Computed values

Task: estimate the AM05 result for Ti₂Pd₃ in No. 12.
Answer: density of states within about 0.2 eV of the Fermi level 1.046 states/eV per atom

Task: estimate the r2SCAN-L result for Ba₂NiSbO₆ in No. 225.
Answer: density of states within about 0.2 eV of the Fermi level 0.168 states/eV per atom

Task: estimate the DFT-r2SCAN result for Hf₅Ga₂C₃ in No. 166 (at 8 GPa).
Answer: density of states within about 0.2 eV of the Fermi level 0.216 states/eV per atom

Q: What does DFT-HSE06 give for RhPtNiAl₃ in No. 156 (-1.5% biaxial strain in the (0001) plane)?
A: The density of states within about 0.2 eV of the Fermi level is 0.387 states/eV per atom.

Q: What does DFT-r2SCAN give for LuRhPtAu in Pmmm?
A: The density of states within about 0.2 eV of the Fermi level is 0.706 states/eV per atom and the mean Fermi velocity is 3.703 10⁵ m/s.

Q: What does r2SCAN-L give for Ti₂Cu₂Si₂AsP in No. 99?
A: The density of states within about 0.2 eV of the Fermi level is 0.274 states/eV per atom.

Task: estimate the HSE12 result for tetragonal diplatinum silicide.
Answer: density of states within about 0.2 eV of the Fermi level 0.196 states/eV per atom and mean Fermi velocity 13.19 10⁵ m/s

Q: What does DFT-HSE06 give for Rb2PdF5 in P4/mmm (at 7.5 GPa)?
A: The density of states within about 0.2 eV of the Fermi level is 0.051 states/eV per atom.

Task: estimate the r2SCAN+rVV10 result for Sc6Al2CN in Fm-3m (-2.4% uniaxial strain along [111]).
Answer: density of states within about 0.2 eV of the Fermi level 0.309 states/eV per atom, energy relative to the unstrained cell 7.156 meV/atom and uniaxial stress, positive in tension -5.377 GPa

Q: What does AM05 give for Ti4C2AsSe in P-6m2?
A: The density of states within about 0.2 eV of the Fermi level is 0.454 states/eV per atom.

Task: estimate the r2SCAN+D3(BJ) result for black elemental phosphorus (+1.5% shear strain between [100] and [001]).
Answer: density of states within about 0.2 eV of the Fermi level 0.015 states/eV per atom, energy relative to the unstrained cell 0.886 meV/atom and shear stress 0.973 GPa

Task: estimate the DFT-PBEsol result for TaCoSi in No. 63.
Answer: density of states within about 0.2 eV of the Fermi level 0.599 states/eV per atom, shear modulus (Hill average) 145.8 GPa, Young's modulus (Hill average) 366.0 GPa, Drude plasma energy (mean over directions) 3.910 eV, resistivity times mean free path, ρλ (mean over directions) 11.96 10⁻¹⁶ Ω m² and Poisson's ratio (Hill average) 0.256

Task: estimate the DFT-PBEsol result for Ag4ZnCuAl2 in Cmmm.
Answer: density of states within about 0.2 eV of the Fermi level 0.230 states/eV per atom

Measurements on YMn2Si2 (I4/mmm) find an ordered moment of 2.4 μB (for Mn).
Task: estimate the WC result for YMn₂Si₂ in No. 139.
Answer: density of states within about 0.2 eV of the Fermi level 0.529 states/eV per atom, spin polarisation near the Fermi level -6.27 % and largest spin moment on one atom 1.734 μB

Task: estimate the DFT-r2SCAN result for Nb₃Zn in No. 221.
Answer: density of states within about 0.2 eV of the Fermi level 1.256 states/eV per atom, Drude plasma energy (mean over directions) 6.412 eV and resistivity times mean free path, ρλ (mean over directions) 6.008 10⁻¹⁶ Ω m²

Task: estimate the DFT-PBEsol result for SrLaAg₂As₂ in No. 164 (on the lattice of SrLaAg2Sb2).
Answer: density of states within about 0.2 eV of the Fermi level 0.440 states/eV per atom